| Compound | System | Functional | Remark | Number of free charge carriers in the host bands per impurity atom |
|---|---|---|---|---|
| F-43m AlP with [C_Al] = 1.5×10²¹ cm⁻³ (6.25% of Al sites) | periodically repeated neutral dopants, lattice constants fixed at the undoped r2SCAN values, no SOC | TASK on r²SCAN geometries | not checked against measurements; one dopant per cell can't show mixed charge states | 0.00 |
| rutile-phase GeO2 (space group P42/mnm) with 6.25% of the Ge atoms replaced by Nb (2.2×10²¹ cm⁻³) | periodically repeated neutral dopants, lattice constants fixed at the undoped r2SCAN values, no SOC | LAK on r²SCAN geometries | not checked against measurements; one dopant per cell can't show mixed charge states | 0.00 |